DFT results

When BiRuLa2O6 (R3) is calculated with WC, the net spin moment is 0.10 μ_B/atom. When InCuGdO₄ (I4mm, No. 107) (at 4 GPa) is calculated with DFT-PBEsol, the maximum local spin moment is 6.769 μ_B. We ran DFT-PBE on Ga₂S₂Se (Imm2, No. 44) ((100) biaxial strain, ε = -1.2%) (remark: without LO-TO splitting) and found that its maximum zone-center phonon frequency (no LO-TO splitting) is 335 cm-1. We ran DFT-PBE on Al₇Co₃Ti₆ (Pmm2, No. 25) (+1.2% shear, axes [100] and [010]) and found that its nearest-neighbor distance averaged over all atoms is 2.651 Å, its shortest center-to-vertex distance in the Co coordination polyhedron is 2.538 Å and its maximum first-shell Co–neighbour separation r_max is 2.806 Å.